Computed values

Calculations on an O atom (bonded to 1 Ga and 3 Zn; 3.24 Å from the defect) at an O vacancy (charge 0; the missing O was bonded to 4 Zn; nearest metals Zn at 1.6 Å, Zn at 1.7 Å, Zn at 1.8 Å, Zn at 1.8 Å and Ga at 3.5 Å) in In-Ga-Zn oxide (amorphous, 1:1:4 metal atomic ratio) with LAK on r²SCAN geometries (remark: such values missed their lab check; a learned potential made the glass) yield a ¹⁷O C_Q of 2.98 MHz.
Calculations on a Zn atom (bonded to 4 O at 1.99 to 2.13 Å) in amorphous Ga-Zn oxide (Ga:Zn = 1:2) (defect-free, quenched sample 5) with HSE06 on r²SCAN geometries (remark: such values missed their lab check; a learned potential made the glass) yield a ⁶⁷Zn quadrupolar coupling constant C_Q of 26.2 MHz.
Calculations on the loss of one H atom from adsorbed C$_2$H$_5$ to the Hf/N-terminated HfN(100) surface, leaving CH$_3$CH* and H* with harmonic transition-state theory on RPBE//rev-vdW-DF2 yield a log10 k$_f$(200 °C) in s⁻¹ of -1.8, a log10 k$_f$(300 °C) in s⁻¹ of 0.8, a log10 k$_f$(400 °C) in s⁻¹ of 2.6 and a log₁₀(k_−1/s⁻¹), reverse step, per site with θ = 1 for each reacting adsorbate, T = 300 °C of 6.8.
With PBEsol on HSE06 geometries, we obtain for the tungsten–barium complex (W$_\text{Hf}$–Ba$_\text{Hf}$) in monoclinic HfO$_2$ (charge -1, spin 1/2, about C1 symmetry, nucleus: W with 6 O at 1.76 to 2.11 Å, part of the defect and with the most spin) (remark: transition-metal guests' couplings missed their lab check; the orbital term is left out, and may be large; the isotropic part lacks core polarization) an axial hyperfine parameter b for ¹⁸³W (with A∥ = a + 2b) of -36.7 MHz.
With PBEsol ΔSCF on r²SCAN+rVV10 geometries, we obtain for a C atom (in C6H17HfN2O; bonded to 3 H and C; one of 2 alike) of the adsorbed product of the step O-Hf(NEtMe)3* + H2O → O-Hf(NEtMe)2(OH)* + HNEtMe (earlier: Hf(NEtMe)4 binds at O-H and loses NEtMe as HNEtMe) on ZrO$_2$(-111) (monoclinic, hydroxylated, bridging OH at 4.5 nm⁻²) (areal coverage of 0.75 per square nanometer) (remark: not checked against measurements; the product may have lower forms) a C 1s XPS chemical shift with respect to C bonded to 3 H and one C in gaseous tetrakis(ethylmethylamido)hafnium of -0.83 eV.
Calculations on a Zn atom (bonded to 4 O; 3.42 Å from the defect) at an O vacancy with one H 4.0 Å away (charge -1; as H on metal; the missing O was bonded to 2 Ga and 2 Zn; the metals nearest to the vacant site are Ga at 1.3 Å, Zn at 1.8 Å, Zn at 2.0 Å, Zn at 3.1 Å and Ga at 3.6 Å) in In-Ga-Zn oxide (amorphous, 1:3:6 metal atomic ratio) with r²SCAN (remark: such values missed their lab check; a learned potential made the glass; metals trap two of the electrons, and in HSE06 such forms are almost never as stable as charge +1; includes a lasting rearrangement of the glass) yield a ⁶⁷Zn quadrupolar coupling constant C_Q of 25.8 MHz and an asymmetry η$_Q$ of the quadrupole coupling tensor of 0.33.
With rev-vdW-DF2//r²SCAN+rVV10, we obtain for the reaction 1/2 N2(g) → N(surface) on initially bare Mo(211), after adsorbing 6.2 N per nm² (0.97 nm² cell) (remark: r2SCAN+rVV10 missed its lab check; r2SCAN+rVV10's magnetism here may be an artefact) a mean energy of reaction for building up this coverage from zero of -1.59 eV and an interval-averaged reaction energy (coverage from 4.1/nm² to the current coverage) of -1.61 eV.
Calculations on the gas-phase ligand exchange Ru(CH3)Cp(CO)2 + GeH4 → RuHCp(CO)2 + GeH3CH3 with r²SCAN-D4//ωB97X-D3(BJ) (remark: not checked against measurements; part of the path wasn't followed, so the barrier may be higher; a far lower saddle may exist) yield an enthalpy of the singlet transition state for step 2 of 2 relative to the separated reactants at 298 K of 167.1 kJ mol⁻¹.
With RPBE, we obtain for one Ta adatom at the A step of Cu(111), the step with a square microfacet (remark: the adatom is metastable, as it's lower once it enters or rearranges the surface; functionals disagree on its spin) an adatom energy at the step bottom relative to the terrace of -1.062 eV.
With harmonic transition-state theory on r²SCAN+rVV10//rev-vdW-DF2, we obtain for the reaction Ru(EtCp)2* → Ru(cyclo[C(CHCH3)CHCHCHCH])(EtCp)* + H* on Al-terminated RuAl(100) precovered with 14.9 Al per nm² (1.61 nm² cell) (remark: the same calculation in rev-vdW-DF2 missed its lab check on clean surfaces' barriers; the barrier may be too high, as the path starts above the reactants' lowest state; the layer is metastable; only an estimate, as no saddle converged; may be too fast, as any rise to the separated fragments isn't counted) a log10 k$_f$(200 °C) in s⁻¹ of -5.3, a log10 k$_f$(300 °C) in s⁻¹ of -2.2, a log10 k$_f$(400 °C) in s⁻¹ of 0.1 and a log10 of the reactive sticking probability at 300 °C of -11.6.
Calculations on interstitial H near the interface of amorphous La2O3 on amorphous SiO2 (4.0 Å into the amorphous La2O3 from interface 1, bonded to 1 La + 1 O at charge +1, bonded to 3 La at charge -1) with HISS (remark: one site in one model; shallow levels aren't counted; includes a wider rearrangement of the stack) yield an equilibrium trap charge state with E$_F$ at E$_v$ of a-La$_2$O$_3$ of 1 e and a stable charge state at the CBM of amorphous La$_2$O$_3$ of -1 e.
Calculations on the band of the symmetric Al-O stretch of OH bonded to two Al (one mode per cell) on amorphous Al$_2$O$_3$ slab bearing 7.2 OH per square nanometer of surface (simulation cell of 1.1 nm²) with r²SCAN+rVV10 (remark: such values missed their lab check in r2SCAN+rVV10; one small patch, and a learned potential made the glass; less sure, as it couples to atoms that were held) yield a harmonic vibrational frequency of 632 cm-1.
Calculations on the vacancy–sulfur complex (Vac$_\text{Ge}$–S$_\text{Ge}$) in diamond-cubic Ge (Fd-3m, No. 227) (at the measured lattice, charge 0, atom: Ge with 1 S at 2.42 Å and 3 Ge at 2.45 to 2.48 Å, 2.4 Å from the defect) with PBEsol ΔSCF on r²SCAN geometries (remark: such values missed their lab check; the ground state's spin is unsure; one k-point can split like atoms by about 0.3 eV; less sure, as charge may have moved towards the hole) yield a Ge 2p core-level shift relative to the perfect crystal of 0.51 eV.
With r²SCAN, we obtain for an O atom (bonded to 1 In and 2 Ga; 3.11 Å from the defect) at an O vacancy (charge +2; the missing O was bonded to 2 In, 1 Ga and 1 Zn; nearest metals In at 2.3 Å, In at 2.6 Å, Zn at 2.7 Å, Ga at 2.7 Å and In at 3.4 Å) in In-Ga-Zn oxide (amorphous, 2:3:1 metal atomic ratio) (remark: such values missed their lab check; a learned potential made the glass) a ¹⁷O C_Q of 4.84 MHz and an asymmetry η$_Q$ of the quadrupole coupling tensor of 0.38.
Calculations on the reaction NiCp(NO)(g) + 5/2 [AlH(CH3)2]2(g) → NiAl(s) + AlCp(g) + 3 Al(CH3)3(g) + HCHO(g) + 3 H2(g) + 1/2 N2(g) with rev-vdW-DF2 (remark: this method missed its lab check, putting depositions too far uphill) yield a ΔE$_{el}$ for the reaction of 0.34 eV, a Gibbs reaction energy at 200 °C, all gases at 1 bar each of -3.31 eV, a Gibbs reaction energy at 300 °C, all gases at 1 bar each of -3.99 eV and a Gibbs reaction energy at 400 °C, all gases at 1 bar each of -4.67 eV.
Calculations on an N atom (bonded to 2 C, and to Ga of the surface) of intact adsorbed pyridine on bare GaN(10-10) (coverage 1.01 per nm²) with r²SCAN ΔSCF on r²SCAN+rVV10 geometries (remark: its lab check passed, but had no case like this) yield a N 1s core-level shift excluding final-state screening, relative to the same line of the substrate of 2.63 eV.